Computed values

r²SCAN run on L12 Fe3Ge, Fe-site Sc, substitution level 1/24 (remark: doubtful) finished: substitution energy = -0.26 eV
AK13 run on Zn7S4Se3 [R3m] finished: calculated width of the largest electronic gap close to EF = 2.916 eV, calculated HOMO-LUMO energy gap ΔEHL = 2.916 eV
HSE06 run on ordered Mg0.25Cd0.25Zn0.5Te0.25Se0.75 [#6] finished: atomic volume = 26.9 Å³/atom
r²SCAN run on Ca2Zn4AlGe3 [P-4m2], neutral Al interstitial, 40-atom cell finished: density of states N(E) averaged over approximately EF ± 0.4 eV = 0.197 states/eV per atom
DSH run on NaCaCrH6 [#216], neutral Cr vacancy, 36-site supercell (remark: doubtful: the moment doesn't fit the electron count, so bands are partly filled on this k-mesh) finished: calculated width of the largest electronic gap close to EF = 3.507 eV, calculated HOMO-LUMO energy gap ΔEHL = 0.000 eV, total spin magnetic moment of the cell = 8.5 Bohr magnetons, maximum local spin moment = 2.420 Bohr magnetons
HISS run on UPS [#129] finished: maximum local spin moment = 1.848 Bohr magnetons [measured: ordered moment 1.6 μB (ZrSiS type, for U)]
r²SCAN run on BaTiNiAs2 [#119] finished: calculated HOMO-LUMO energy gap ΔEHL = 0.086 eV
r2SCAN+rVV10 run on Rb2RuI6 [Fm-3m], (111) surface, 6.4 Å film finished: vacuum work function = 5.48 eV
PBEsol run on MgZr3Co2 [#123], (110) face, d_slab = 4.3 Å finished: surface energy γ = 1.36 J/m²
SOGGA run on Y2FeGa6, thin (111)-oriented layer, thickness t ≈ 15 Å (ordered-cell indices) (remark: doubtful) finished: magnetic moment = 0.08 μ_B/atom
PBEsol run on beta-CoGa, Co-site Ir, substitution level 1/16 finished: lattice parameter a = 2.854 angstrom, average bond length at the dopant site (8 nearest neighbors) = 2.534 angstrom, atomic volume change ΔΩ/Ω0 = 1.545 %
PBEsol run on TiAuAl [#107], (110) face, d_slab = 4.1 Å finished: calculated E_gap = 0.00 eV
HSE06 run on Pd13Tl9 [P-3m1], neutral Pd interstitial, 44-atom cell finished: density of states N(E) averaged over approximately EF ± 0.4 eV = 0.288 states/eV per atom
r²SCAN run on ordered Hg0.75Zn0.25Te [#160], Zn-site vanadium, substitution level 1/4 finished: lattice parameter a = 4.582 angstrom, unit cell dimension c = 44.72 angstrom, average bond length at the dopant site (4 nearest neighbors) = 2.738 angstrom, atomic volume change ΔΩ/Ω0 = 0.413 %
HSE06 run on Ge5Se2Te3 [Cm], neutral Ge vacancy (site 5 of 5), 30-atom cell (remark: doubtful: the k-mesh, or the interpolation on it, may be too coarse) finished: calculated width of the largest electronic gap close to EF = 0.743 eV
PBEsol run on Cs5HBr4 [#139] finished: CBM effective mass = 0.50 mₑ
HSE06 run on Ti2SnN [#194], (11-20) face, d_slab = 7.8 Å finished: calculated E_gap = 0.00 eV
DD-r2SCANH run on scheelite-type YVO4 [I41/a], neutral O vacancy, 24-atom cell finished: calculated HOMO-LUMO energy gap ΔEHL = 2.768 eV, total spin magnetic moment of the cell = 2 Bohr magnetons, maximum local spin moment = 1.326 Bohr magnetons
PBEsol run on ordered SnSi1.5Ge1.5C [#5], neutral Ge on the C site, 30-site supercell finished: density of states N(E) averaged over approximately EF ± 0.4 eV = 0.128 states/eV per atom
PET-OMat-S (machine-learned potential) run on MnS [#36], S-site Cl, substitution level 1/16 (remark: doubtful) finished: substitution energy = 0.04 eV
HSE06 run on Sc2GeSb2Te7 [P-3m1] finished: calculated width of the largest electronic gap close to EF = 0.559 eV, calculated HOMO-LUMO energy gap ΔEHL = 0.559 eV
rVV10 run on MoVTe4 [#8] finished: density of states N(E) averaged over approximately EF ± 0.2 eV = 0.499 states/eV per atom
LDA run on Y3Sc4InN8 [#115], neutral N vacancy (site 4 of 4), relative to the pure elements, supercell of 32 atoms (remark: doubtful: it includes the strain energy of another functional's geometry) finished: formation energy E_f = 2.98 eV
LDA run on ordered Sn0.5Si0.5O2 [#65], (010) face, d_slab = 12.9 Å finished: calculated E_gap = 1.48 eV